Simulation summary

transition-state theory on HSE06-D3(BJ)//r2SCAN+rVV10 run on clean GaN(0001)-(2×2) surface with Ga adatoms, reaction AsH3(g) → AsH2* + H* (dissociative adsorption; AsH2 goes to the Ga rest atom and H to the Ga adatom) at an adatom and the nearest rest atom (bare Ga and bare Ga), slab model with a 1.05 nm² lateral cell (remark: r2SCAN+rVV10 missed its lab check on barriers) finished: log10[k(700 °C)/s⁻¹], starting from the adsorbed state = 10.2, log10[k(900 °C)/s⁻¹], starting from the adsorbed state = 10.7, log10[k(1100 °C)/s⁻¹], starting from the adsorbed state = 11.0
transition-state theory on HSE06-D3(BJ)//r2SCAN+rVV10 run on otherwise clean Ge(001)-2×1, reaction Al(CH3)2* → AlCH3* + CH3* (decomposition of an adsorbed fragment; the group's CH3 moves to a surface Ge atom that is three or more bonds from its site, and its Al atom bonds to a surface Ge atom that is two bonds from its site) at the two atoms of one dimer (Ge-Al(CH3)2 and Ge-CH3), 2.56 nm² cell (remark: r2SCAN+rVV10 missed its lab check on barriers; a state with two lone dangling bonds may have a lower, spin-polarized form) finished: log₁₀ of the first-order rate constant for barrier crossing at 300 °C, in s⁻¹ = 6.5, log₁₀ of the first-order rate constant for barrier crossing at 400 °C, in s⁻¹ = 7.3, log₁₀ of the first-order rate constant for barrier crossing at 500 °C, in s⁻¹ = 7.9